Simulation summary

Calculations on a neutral Ga atom on Si's site in clean silicon (001) 2×1 surface under an equibiaxial in-plane strain of +3.0% (2.51 nm² slab cell) with r2SCAN+rVV10 (remark: a bare dimer is flat rather than buckled in some state; its electronic state is in doubt; on this stretched face a flat dimer may be lower; the reference has a trapped carrier, so it depends on that one's depth) yield an average gallium–host bond length (gallium in the second atomic layer) of 2.44 Å. Calculations on a neutral Ga atom on In's site in unpassivated clean InP(110) surface (1.47 nm² slab cell) with r2SCAN+rVV10 yield an avg. Ga-host bond length (top atomic layer) of 2.34 Å, an average gallium–host bond length (gallium in the second atomic layer) of 2.40 Å, a mean Ga–host bond length with Ga two atomic layers below the topmost layer of 2.40 Å, a mean length of the Ga atom's bonds to the host in the fourth atomic layer of 2.40 Å and a mean bond length ⟨d(Ga–host)⟩ for Ga at a site in the 6th atomic layer of 2.40 Å.